Calculations on V<sub>Mg</sub> in ordered Mg<sub>0.25</sub>Zn<sub>0.75</sub>S (space group #215) (in the growth that favours it most) with r²SCAN with HSE06 band edges (remark: further charges may be stable) yield a defect formation energy at the valence band maximum (q = +4) of 0.92 eV, a defect formation energy at the valence band maximum (q = +3) of 0.81 eV, a defect formation energy at the valence band maximum (q = +2) of 0.94 eV, a defect formation energy at the valence band maximum (q = 0) of 2.59 eV, a defect formation energy at the valence band maximum (q = -1) of 3.42 eV and a defect formation energy at the valence band maximum (q = -2) of 5.02 eV.
With DD-RSH-CAM, we obtain for Zr<sub>i</sub> in Zr<sub>3</sub>Lu<sub>4</sub>O<sub>12</sub> (space group #1) a donor level (+/0) above E<sub>v</sub> of 5.63 eV, a donor level (+/0) below E<sub>c</sub> of 1.60 eV, an acceptor level (0/-) above E<sub>v</sub> of 5.80 eV and an acceptor level (0/-) below E<sub>c</sub> of 1.43 eV.
With PBE0, we obtain for a vacancy of N next to interstitial H in Si2N2O (space group Cmc21) (remark: v_N–H_i can rearrange into a lower defect; v_N can rearrange into a lower defect) a complex binding energy (V<sub>N</sub><sup>+</sup> + H<sub>i</sub><sup>+</sup> ⇌ (V<sub>N</sub>-H<sub>i</sub>)<sup>2+</sup>, isolated defects minus complex) of -0.15 eV and a complex binding energy (V<sub>N</sub><sup>-</sup> + H<sub>i</sub><sup>-</sup> ⇌ (V<sub>N</sub>-H<sub>i</sub>)<sup>2-</sup>, isolated defects minus complex) of 0.40 eV.
With r²SCAN+rVV10, we obtain for the (111) facet of InSr<sub>3</sub>O (space group #221) (a half-occupied layer of O termination above Sr<sub>3</sub>In) an average surface stress (f<sub>xx</sub> + f<sub>yy</sub>)/2 (positive in tension) of -0.5 N/m.